Simulation summary

Q: What does DFT (PBEsol) give for PtAl2 (Fm-3m, No. 225) (fluorite structure, [100] tension at a constant hydrostatic pressure of 8 GPa, other stress components relaxed, stress and strain relative to the hydrostatic state) (remark: past the first instability in r2SCAN)?
A: The true tensile stress (at 10% tensile strain) is 7.94 GPa, the true tensile stress (at 12.5% tensile strain) is 9.56 GPa, the true tensile stress (at 15% tensile strain) is 11.6 GPa, the true tensile stress (at 17.5% tensile strain) is 13.6 GPa, the true tensile stress (at 20% tensile strain) is 16.2 GPa and the true tensile stress (at 22.5% tensile strain) is 19.0 GPa.

Task: estimate the DFT (PBEsol) result for an ordered alloy with Sn on 1 of 16 Ru sites in Ru (P63/mmc) (neutral Ru15Sn cell of symmetry P-6m2, in tension along [0001], other stresses relaxed).
Answer: true tensile stress (at 15% tensile strain) 33.5 GPa and true tensile stress (at 17.5% tensile strain) 32.1 GPa